Formula	Space group	System	Functional	Remark	Result
BaZrSe3	Cmmm, #65	fixed BaZrS3 cell	r²SCAN	-	mean nearest-neighbour (NN) spacing 2.713 Å; ⟨dNN⟩ (Se site, 2-fold coordination) 2.574 Å
ZrTa2C	Cmmm	+2% biaxial strain in the (001) plane	r²SCAN	without LO-TO splitting	highest optical phonon frequency at Γ 733 cm-1
AgInTe2	I-42m, #121	-	PBEsol	-	wavenumber of the lowest-lying optical phonon at the Brillouin zone centre (negative if imaginary) 26.40 cm-1
WTaTiC3	P-6, #174	-	PET-OMat-S (machine-learned potential)	-	formation energy per atom -0.20 eV atom⁻¹